With DFT-PBEsol, we obtain for a film with its surfaces parallel to the (100) planes of NbNi<sub>8</sub> intermetallic (approximately 11 Å thick, {110} in cubic notation) a cell parameter a of 3.541 Å, a unit-cell edge length b of 7.487 Å, a mean distance to the closest neighbouring atom of 2.432 Å and an out-of-plane distance between the outermost atoms of 9.879 Å. Calculations on Re substituting for Ti in rock-salt TiC [Fm-3m] (12.5% Re) with DFT-r2SCAN yield a cell parameter a of 4.315 Å, an average distance from the impurity site to the 6 nearest atoms of 2.143 Å and a ΔV<sub>atom</sub>/V<sub>atom</sub> of -0.903 %. With DFT-r2SCAN, we obtain for PdZn<sub>5</sub> intermetallic [P-62m, no. 189] a cell parameter a of 4.737 Å and a c of 4.298 Å. Calculations on Fe-site As in cubic BaFeO<sub>3</sub> (site fraction 1/7) with DFT-r2SCAN yield a cell parameter a of 3.952 Å, an average distance from the impurity site to the 6 nearest atoms of 1.871 Å and a ΔV<sub>atom</sub>/V<sub>atom</sub> of 0.969 %. With DFT-r2SCAN, we obtain for Ta-site Nb (next to 2 Ir and 6 W) in Ta<sub>4</sub>W<sub>3</sub>Ir intermetallic [Pmmm, no. 47] (site fraction 1/16) a cell parameter a of 3.234 Å, a unit-cell edge length b of 4.540 Å, a c of 9.053 Å, an average distance from the impurity site to the 8 nearest atoms of 2.785 Å and a ΔV<sub>atom</sub>/V<sub>atom</sub> of 0.024 %. With DFT-r2SCAN, we obtain for ScTi<sub>2</sub>Ga<sub>4</sub> intermetallic [I4/mmm, no. 139] a cell parameter a of 6.567 Å and a c of 5.432 Å. Calculations on O-site P (2-fold site) in GdSeO<sub>3</sub>Cl [Pnma, no. 62] (site fraction 1/12) with DFT-PBEsol yield a cell parameter a of 7.708 Å, a unit-cell edge length b of 7.008 Å, a c of 8.918 Å, an average distance from the impurity site to its closest neighbour of 2.225 Å and a ΔV<sub>atom</sub>/V<sub>atom</sub> of 7.214 %. With r²SCAN+D3(BJ), we obtain for Zr-site Rh in ordered Zr<sub>0.5</sub>Ti<sub>0.5</sub>Se<sub>2</sub> [P2/m, no. 10] (site fraction 1/4) a cell parameter a of 6.088 Å, a unit-cell edge length b of 3.581 Å, a c of 6.294 Å, an average distance from the impurity site to the 6 nearest atoms of 2.545 Å and a ΔV<sub>atom</sub>/V<sub>atom</sub> of -3.511 %. With DFT-PBEsol, we obtain for Mg5Zn3 [C2/m] a cell parameter a of 6.183 Å, a unit-cell edge length b of 6.162 Å and a c of 8.372 Å. With DFT-PBEsol, we obtain for Co-site Ru in Ti<sub>2</sub>CoAl<sub>3</sub> intermetallic [P6<sub>3</sub>/mmc, no. 194] (Ru doping level: 25%) a cell parameter a of 5.073 Å, a c of 7.896 Å, an average distance from the impurity site to the 6 nearest atoms of 2.525 Å and a ΔV<sub>atom</sub>/V<sub>atom</sub> of 1.284 %. Calculations on ordered Ga<sub>0.75</sub>Al<sub>0.25</sub>P<sub>0.75</sub>As<sub>0.25</sub> [Pm, no. 6] with DFT-r2SCAN yield a cell parameter a of 6.401 Å, a unit-cell edge length b of 3.885 Å and a c of 6.729 Å. Calculations on N-site O in LaVN<sub>2</sub> (lanthanum vanadium nitride) [P3<sub>1</sub>, no. 144] (site fraction 1/18) with DFT-r2SCAN yield a cell parameter a of 5.561 Å, a c of 6.656 Å, an average distance from the impurity site to the 2 nearest atoms of 1.950 Å and a ΔV<sub>atom</sub>/V<sub>atom</sub> of -0.280 %. With DFT-r2SCAN, we obtain for Al-site Sb in Mn<sub>2</sub>CoAl intermetallic [F-43m, no. 216] (Sb doping level: 12.5%) a cell parameter a of 5.954 Å, an average distance from the impurity site to the 8 nearest atoms of 2.636 Å and a ΔV<sub>atom</sub>/V<sub>atom</sub> of 2.405 %. Calculations on Ta<sub>2</sub>RuAl<sub>3</sub> intermetallic [P6<sub>3</sub>/mmc, no. 194] with DFT-r2SCAN yield a cell parameter a of 5.117 Å, a c of 8.074 Å, a density ρ of 9.864 g/cm³, a mean distance to the closest neighbouring atom of 2.649 Å and a mean nearest-neighbour (NN) distance of ruthenium for a coordination number of 6 of 2.512 Å. Calculations on Pd<sub>5</sub>Zn intermetallic [P4/mmm, no. 123] with DFT-r2SCAN yield a cell parameter a of 2.799 Å, a c of 11.22 Å, a density ρ of 11.28 g/cm³, a mean distance to the closest neighbouring atom of 2.687 Å and a mean nearest-neighbour (NN) distance of zinc for a coordination number of 12 of 2.670 Å. Calculations on Al-site Pd in normal spinel MgAl<sub>2</sub>O<sub>4</sub> (site fraction 1/16) with DFT-HSE06 yield a cell parameter a of 8.114 Å, an average distance from the impurity site to the 6 nearest atoms of 2.075 Å and a ΔV<sub>atom</sub>/V<sub>atom</sub> of 1.385 %. Calculations on Ag-site Au (next to 10 Ag) in ScAg<sub>5</sub> intermetallic [P4/mmm, no. 123] (site fraction 1/20) with DFT-r2SCAN yield a cell parameter a of 3.456 Å, a c of 9.105 Å, an average distance from the impurity site to the 10 nearest atoms of 2.880 Å and a ΔV<sub>atom</sub>/V<sub>atom</sub> of 0.066 %. Calculations on CsBiSSe [R3m, no. 160] with DFT-HSE06 yield a cell parameter a of 4.258 Å, a c of 24.67 Å, a density ρ of 5.825 g/cm³, a mean distance to the closest neighbouring atom of 3.046 Å and a mean nearest-neighbour (NN) distance of selenium for a coordination number of 3 of 2.952 Å. With DFT-r2SCAN, we obtain for Ga substituting for Si in MgRuRhSi [F-43m] (1 in 8) a cell parameter a of 5.957 Å, an average distance from the impurity site to the 8 nearest atoms of 2.625 Å and a ΔV<sub>atom</sub>/V<sub>atom</sub> of 0.809 %. With DFT-r2SCAN, we obtain for I-site S in a sheet of ordered AuBr<sub>0.5</sub>I<sub>0.5</sub> (site fraction 1/9) a cell parameter a of 5.989 Å, a unit-cell edge length b of 6.127 Å, an out-of-plane distance between the outermost atoms of 4.367 Å, an average distance from the impurity site to the 2 nearest atoms of 2.248 Å and an areal strain based on area per atom of 0.072 %. Calculations on Ti-site Cd (15-fold site) in Mn5Si3-type Ti<sub>5</sub>Si<sub>3</sub> (site fraction 1/20) with DFT-r2SCAN yield a cell parameter a of 7.452 Å, a c of 5.145 Å, an average distance from the impurity site to the 15 nearest atoms of 3.057 Å and a ΔV<sub>atom</sub>/V<sub>atom</sub> of 0.813 %. With r²SCAN+rVV10, we obtain for monoclinic As<sub>2</sub>Te<sub>3</sub> a cell parameter a of 14.60 Å, a unit-cell edge length b of 4.023 Å, a c of 9.975 Å and an angle β between the conventional lattice vectors a and c of 94.86 deg. When it is measured, a = 14.4 Å (300 K, on the paper's own axes). Calculations on Ba<sub>2</sub>Ag<sub>3</sub>Al<sub>4</sub>Sn intermetallic [C222, no. 21] with DFT-r2SCAN yield a cell parameter a of 6.490 Å, a unit-cell edge length b of 6.528 Å and a c of 11.44 Å. Calculations on Br-site Se (2-fold site) in InCdBr<sub>3</sub> (indium cadmium bromide) [Pnma, no. 62] (site fraction 1/24) with DFT-HSE06 yield a cell parameter a of 9.949 Å, a unit-cell edge length b of 4.141 Å, a c of 15.68 Å, an average distance from the impurity site to the 2 nearest atoms of 2.660 Å and a ΔV<sub>atom</sub>/V<sub>atom</sub> of -0.002 %.